Simulation summary

When the gas-phase dissociative ionization e⁻ + ZnEt2(OMe2) → ZnEt2⁺ + Me2O + 2 e⁻ is calculated with PBE0-D3(BJ)//ωB97X-D3(BJ) (remark: not checked against measurements), the thermochemical threshold at 0 K is 8.16 eV.
We ran ωB97M-V//ωB97X-D3(BJ) on gaseous CF3CFI (remark: not checked against measurements) and found that its adiabatic EA is 2.27 eV.
We ran r2SCAN-D4/SMD//B3LYP-D4 on the H₃PO₄-promoted aqueous-phase hydrolysis of the Si-N linkage in the Si(NH₂)₃-NHCH₃ cluster representing SiCN (associative pathway, 3 additional explicit waters, etchant concentration 1 mol/L) (remark: this method missed its lab check) and found that its ΔG of the reactant complex vs. separated reactants (25 °C) is -36.0 kJ mol⁻¹, its free energy of the Si–O bond-forming transition state TS1 relative to the isolated reactants at 25 °C is -9.5 kJ mol⁻¹, its Gibbs free energy of the first intermediate (adduct) relative to the separated reactants at 25 °C is -43.2 kJ mol⁻¹, its ΔG(separated reactants → TS2) at 25 °C with 2 H transfers in TS2 is -43.2 kJ mol⁻¹, its Gibbs free energy of the second intermediate (adduct) relative to the separated reactants at 25 °C is -96.0 kJ mol⁻¹ and its Gibbs free energy of TS3 (Si-N bond cleavage) relative to the separated reactants at 25 °C is -51.4 kJ mol⁻¹.
We ran r2SCAN+rVV10 on Ge on Se's site in As2Se3 (C2/m) (on the 4i site with 3 As neighbours at a mean 2.64 Å) and found that its Bader charge of the Ge atom in charge state 0 is 0.38 e and its Bader charge of the Ge atom in charge state -2 is 0.16 e.
We ran r2SCAN+rVV10 on the reaction Ge-O + H2O → Ge-OH + H-O of one molecule with one Ge-O bond in vitreous GeO₂ (single site picked for low TS energy, d(Ge–O) = 1.75 Å, attacked Ge coordination 4 O, leaving O coordination 2 Ge, ∠Ge–O–Ge = 126°, results at the TS) (remark: a learned potential made the glass) and found that its net Bader charge of the germanium atom under attack is 2.55 e, its Bader effective charge of the departing O atom is -1.23 e, its net Bader charge on the reacting molecule's O is -1.29 e and its Bader effective charge of the H atom that undergoes transfer is 0.64 e.
When a Zn atom (neighbours O at 1.91, 1.93 and 2.08 Å; H at 1.61 Å; nearest metal Zn at 2.83 Å; 1.61 Å from the defect) at interstitial H (charge -1; as H on metal; nearest metals Zn at 1.6 Å, Zn at 1.7 Å, Ga at 3.0 Å, In at 3.1 Å and Zn at 3.1 Å) in low-density a-InGaZnO₄ model with ρ = 5.24 g·cm⁻³ is calculated with r2SCAN (remark: not checked against measurements; a learned potential made the glass; usually not the lowest form at this charge; includes a lasting rearrangement of the glass; without the cell's charged background, about 0.2 eV higher per unit of positive charge; with the core hole its sign may differ), the initial-state Zn 1s core-level shift (CLS) from the mean Zn binding energy in the defect-free film is -0.08 eV and the initial-state Zn 1s core-level binding energy shift relative to the same atom in the defect-free structure is -0.01 eV.
When polar o-ZrO₂ co-doped on the cation sublattice with Y (6.25%) and Ta (6.25%) ((001)-oriented film at 0% biaxial strain, single Zr₂₈Y₂Ta₂O₆₄ special quasirandom structure) is calculated with r2SCAN+rVV10, the average volume per cation is 34.02 Å3, the mean anion polar displacement (fluorite reference) is 0.285 angstrom and the σ_∥ (mean in-plane stress, tensile positive) is 0.0 GPa.
When the aqueous cleavage of the Si-O bond of Si(C2H5)(OH)2-OSiH3 (a cluster model of a low-k film or a silane's monolayer) by H3PO4 (associative pathway, 3 additional explicit waters, etchant concentration 1 mol/L) is calculated with r2SCAN-D4/SMD//B3LYP-D4 (remark: this method missed its lab check), the overall free-energy barrier ΔG‡ (25 °C, largest climb from the reactants or any earlier minimum) is 75.9 kJ mol⁻¹ and the log10 of the Eyring rate constant per bond (s⁻¹) at 25 °C and 1 M etchant is -0.5.